MgGeS2 [P4/mmm]; PET-MAD-S 1.6 (machine-learned potential); formation energy: -0.9 eV/atom